According to HSE06 hybrid DFT, monoclinic ZrCeSrBaO6 [P21, No. 4] has a calculated minimum direct band gap of 4.22 eV and a calculated SOC-corrected band gap of 4.11 eV. At the HSE06 hybrid DFT level, monoclinic zinc beryllium selenide (ZnBe2Se3) [Cc, No. 9] shows a calculated minimum direct band gap of 3.81 eV. According to HSE06 hybrid DFT, triclinic CsSb2S4 [P-1, No. 2] has a calculated minimum direct band gap of 2.31 eV. At the HSE06 hybrid DFT level, monoclinic Ca3Te2S [C2/c, No. 15] shows a calculated minimum direct band gap of 3.04 eV. According to HSE06 hybrid DFT, tetragonal magnesium cadmium zinc sulfide (Mg2CdZnS4) [I-42m, No. 121] has a calculated minimum direct band gap of 3.51 eV. According to HSE06 hybrid DFT, monazite TbPO4 (remark: 4f levels left out) has a calculated minimum direct band gap of 7.80 eV and a calculated SOC-corrected band gap of 7.73 eV. At the HSE06 hybrid DFT level, RbAs [P212121] shows a calculated minimum direct band gap of 1.25 eV. According to HSE06 hybrid DFT, orthorhombic potassium protactinium oxide (K3PaO4) [Cmmm, No. 65] has a calculated minimum direct band gap of 4.63 eV, a calculated SOC-corrected band gap of 4.48 eV, a ρ of 4.68 g/cm3 and an energy relative to competing phases of 28 meV per atom. According to HSE06 hybrid DFT, hexagonal Ba3BO3P [P63/mmc, No. 194] has a calculated minimum direct band gap of 2.50 eV. At the HSE06 hybrid DFT level, AcOCl [P4/nmm] shows a calculated minimum direct band gap of 5.82 eV. At the HSE06 hybrid DFT level, Hf3GeO8 [I-42m] shows a calculated minimum direct band gap of 6.59 eV. When CdTe (F-43m) is measured, the band gap is 1.5 eV (sphalerite, at Γ) and the band gap is 1.47 eV (zinc blende, 298 K). According to HSE06 hybrid DFT, zinc-blende CdTe has a calculated minimum direct band gap of 1.51 eV and a calculated SOC-corrected band gap of 1.21 eV. According to HSE06 hybrid DFT, monoclinic lanthanum copper selenide (LaCuSe2) [P21/c, No. 14] has a calculated minimum direct band gap of 1.72 eV. According to HSE06 hybrid DFT, Cs2InBr5 [I4mm] has a calculated minimum direct band gap of 3.70 eV and a calculated SOC-corrected band gap of 3.57 eV. At the HSE06 hybrid DFT level, GaSiO3 [P43212] shows a calculated minimum direct band gap of 4.88 eV. According to HSEsol, tetragonal Al2ZnGeN4 [I-42m, No. 121] has a calculated minimum direct band gap of 4.35 eV, a ρ of 4.83 g/cm3 and an energy relative to competing phases of 11 meV per atom.